r²SCAN gives a neutral Sn(Hg) center in Cu2HgSnSe3Te (Cm) (32-site supercell, all Δμ = 0 relative to the elemental phases) a formation energy E_f of 0.64 eV.